Calculations on cyclo[C(CH2)CCCHCH(O)](ads) on Ir(100) with rev-vdW-DF2 yield a net Bader charge of the adsorbate of -0.93 e, a ΔWF on adsorption, 1.19 nm² per adsorbate of -0.60 eV and a highest harmonic vibrational frequency of the adsorbate of 3071 cm^-1.